Computed values

Ni3Pd3Ge2Si in P-62m by r2SCAN meta-GGA -> silicon electric field gradient (Vzz) -1.40 ×10²¹ V/m², electric field gradient asymmetry η at the silicon nucleus 0.00